| Formula | Symmetry | System | Functional | Remark | Result |
|---|---|---|---|---|---|
| WHfMn₂O₈ | Cmmm | - | PBEsol+U | not the ground state | largest spin moment on one atom 3.795 μB |
| VTa₄HfC₄ | P2/m | - | AM05 | - | density of states within about 0.4 eV of the Fermi level 0.328 states/eV per atom |
| GdFeO3-type TiLaO₃ | - | - | GAM | - | density of states within about 0.4 eV of the Fermi level 0.832 states/eV per atom |
| Al₃Ru | P4₂/mnm | - | PET-OMat-S (machine-learned potential) | - | volume 18 Å³ per atom |
| PdSrSb | P6₃/mmc | neutral interstitial B atom (Bᵢ), 24-atom supercell | GGA-PBEsol | doubtful | density of states within about 0.4 eV of the Fermi level 0.364 states/eV per atom |
| Cu₃RhZr₄ | R3̄m | - | r²SCAN | - | lattice constant a 4.608 Å; lattice constant c 22.67 Å |
| TaZrSe₂Te₂ | P3̄m1 | neutral Te self-interstitial (Teᵢ), 24-atom supercell | r2SCAN+D3(BJ) | - | largest shift of a host atom 0.524 Å |
| YCuP | I41md | (110) surface, 5.5 Å film | r²SCAN | - | electron affinity 3.3 eV |
| GaIn₆Te₄Se₃ | Cm | - | GGA-PBEsol | - | lattice constant a 7.341 Å; lattice constant b 4.223 Å; lattice constant c 24.11 Å |
| PdScP | Pnma | neutral Pd antisite on the Sc site (PdSc), 24-atom supercell | optB88-vdW | - | computed gap between filled and empty levels 0.000 eV |
| Cu3Al | C2/m | - | PET-OMAD-S (machine-learned potential) | doubtful | volume 12 Å³ per atom |
| NiMo₃ | Pm3̄n | Pb replacing Mo (PbMo), 1 out of 24 | r²SCAN | - | substitution energy 2.1 eV |
| Al₃Pd₂Sc₃Si (101̄0) surface | P6̄2m | 18.4 Å thick film | r2SCAN+SOC | - | work function 3.5 eV |
| ZrTl₄Te₄ (110) surface | C2/m | 16.2 Å thick film | LDA | - | computed smallest direct gap 0.725 eV |
| Mn₃RhTe₈ | R3̄m | 2D sheet, thickness 1 layer | GGA-PBEsol | doubtful | spin polarisation near the Fermi level 30.81 % |
| Ca2HgSn | Fm-3m | Ag substituting for Hg, 1 in 8 | r²SCAN | - | substitution energy 0.5 eV |
| Ga₃Fe₁₃ | Amm2 | - | r²SCAN | - | volume 12 Å³ per atom |
| HgPbBaO₂Br₂ (010) surface | Cm | 6.2 Å thick film | HISS+SOC | - | electron affinity 2.4 eV |
| SnGe | P4̄m2 | P replacing Ge (PGe) (next to 2 Ge and 2 Sn), 1 out of 16 | HSE | doubtful | substitution energy 0.4 eV |
| InAgAuY | Imm2 | - | GGA-PBEsol | - | elastic Debye temperature 197.7 K |
| CoNa₂Se₂ | Ibam | Li replacing Co (LiCo), 1 out of 6 | PBEsol+DMFT | not the ground state | largest lasting moment of a d shell in the paramagnet 1.980 μB; largest instantaneous moment of a d shell 2.162 μB |
| VSiO₃ | - | slab cut parallel to the (001) plane, thickness ≈ 10 Å, indices referred to the ordered cell, Se substituted for the outermost O | GGA-PBEsol | - | density of states within about 0.2 eV of the Fermi level 0.332 states/eV per atom; spin polarisation near the Fermi level 99.98 %; largest spin moment on one atom 2.186 μB |
| NbMoCu2Al8 | P312 | neutral Mo-on-Cu antisite (next to 9 Al and 3 Mo), 36-atom cell | HSEsol | - | density of states within about 0.4 eV of the Fermi level 0.385 states/eV per atom |
| In₈P₃As₅ | R3m | neutral P vacancy defect (VP) (site 2 of 3), 48-atom supercell | GGA-PBEsol | doubtful | net spin moment of the cell 0.367 μB; largest spin moment on one atom 0.029 μB |
| Pb₂Li₂GdCa | C2/m | - | GGA-PBEsol | - | volume 25 Å³ per atom |
| L12 AuCu3 | Pm-3m | Ni substituting for Cu, 1 in 24 | r²SCAN | - | substitution energy 0.2 eV |
| RuCo7Ni4 | P3m1 | - | MACE-MPA-0 (machine-learned potential) | - | shear modulus (Hill average) 100.0 GPa; Young's modulus (Hill average) 258.5 GPa; elastic constant C11 361.0 GPa; elastic constant C12 162.1 GPa; elastic constant C13 107.9 GPa; elastic constant C33 391.5 GPa |
| Ca | - | slab cut parallel to the (0001) plane, thickness ~13 Å, La replacing the outermost Ca atoms | GGA-PBEsol | - | work function 3.0 eV |
| AmP | Fm-3m | - | PBEsol+SOC | - | net magnetic moment 2.8 μB per atom |
| Ni₂Y₂Te (112̄0) surface | P6̄m2 | 6.0 Å thick film | HSE | doubtful: it includes the strain energy of another functional's geometry | surface energy 1.1 J/m² |
| enargite-type Cu₃PS₄ | - | Mn replacing Cu (MnCu) (site 1 of 2), 1 out of 12 | r2SCAN+rVV10 | - | net spin moment of the cell 4 μB; largest spin moment on one atom 3.844 μB |
| W4MoS10 | R3m | neutral S vacancy (site 8 of 10), 45-atom cell, from the pure elements | HSE06+D3(BJ) | doubtful: it includes the strain energy of another functional's geometry | formation energy 4.0 eV |